First-principles data

Within r2SCAN, AuAl₂ (space group I4/mcm) is found to have a ΔE_f of -0.2 eV/atom. Experimentally, AuAl2 (α) has a formation enthalpy of -126.4 kJ/mol.
Gd₂AgAu₂ (space group Immm) was studied in r2SCAN, where its ΔE_f equals -0.7 eV/atom.
Within r²SCAN+U, CuNiF₆ (space group P2₁/c) is found to have a ΔE_f of -1.8 eV/atom.
ZrNCl (space group R-3m) was studied in PBE, where its ΔE_f equals -1.8 eV/atom.
BaCd2TlSb3 (space group Imm2) was studied in r²SCAN+rVV10, where its ΔE_f equals -0.5 eV/atom.
Zr₃NiC₄ (space group Immm) was studied in r2SCAN, where its ΔE_f equals -0.5 eV/atom.
RbVBr3 (space group P63/mmc) was studied in PBE, where its ΔE_f equals -1.3 eV/atom.
Within r2SCAN, Ca₂Ir₆Pt₃B₆ (space group P6/mmm) is found to have a ΔE_f of -0.5 eV/atom.
Cs₃Ag₄C₁₆Cl₇ (space group Pm) was studied in r²SCAN+rVV10, where its ΔE_f equals -0.6 eV/atom.
Within r²SCAN+rVV10, Rb₂RhCl₆ (space group Fm3̄m) is found to have a ΔE_f of -1.5 eV/atom.
Within r2SCAN, SmAgAs₂ (space group Pnma) is found to have a ΔE_f of -0.9 eV/atom.
Within r2SCAN, TlTaCl₆ (space group F4̄3m) (nonmagnetic calculation) is found to have a ΔE_f of -1.5 eV/atom.
Te₈IBr (space group P1) was studied in optB86b-vdW, where its ΔE_f equals 0.0 eV/atom.
Within PBE, RhSn (space group Pm3̄m) is found to have a ΔE_f of -0.3 eV/atom.
huntite-type YGa₃(BO₃)₄ was studied in r2SCAN, where its ΔE_f equals -2.6 eV/atom.
Nb₃NiB₄ (space group Pmmm) was studied in PBE, where its ΔE_f equals -0.7 eV/atom.